Computed values

According to r²SCAN, the Na-Be-Bi compound NaBe4Bi3 (No. 166) has an E_form of 0.29 eV atom⁻¹.
At the PBEsol level, the Mn-Fe-Pb-Sn compound Mn4Fe2PbSn (No. 115) (remark: not the ground state; doubtful: the cells may be in different spin or electronic states, so their differences needn't come from the stated change) shows a net magnetic moment μ of 1.71 μB/atom.
At the r²SCAN level, the Fe-Al compound Fe7Al (No. 225) (with the lattice vectors of Ni7Al) shows a ⟨dNN⟩ of 2.477 Å and a mean bond length between the Fe site and its 12 nearest neighbours of 2.477 Å.
According to r²SCAN, In4GaAs3Sb2 (Imm2) (+2.25% biaxial strain in the (010) plane) has an average volume per atom of 25.1 Å³/atom.
At the PET-MAD-S 1.6 (machine-learned potential) level, the lead mercury telluride PbHg3Te4 (No. 8) (remark: doubtful: a label or description may not fit the structure that was computed) shows an E_form of -0.21 eV atom⁻¹.
At the MACE-MPA-0 (machine-learned potential) level, YTaN2O (No. 154) shows an E_form of -1.94 eV atom⁻¹.
According to SevenNet-0 (machine-learned potential), K2Li2SeTe (No. 99) (remark: without LO-TO splitting) has a top zone-centre optical mode of 295 cm⁻¹.
At the MACE-MPA-0 (machine-learned potential) level, the Fe-Au-Ag compound FeAu2Ag6 (No. 12) shows a bulk modulus K of 92 GPa.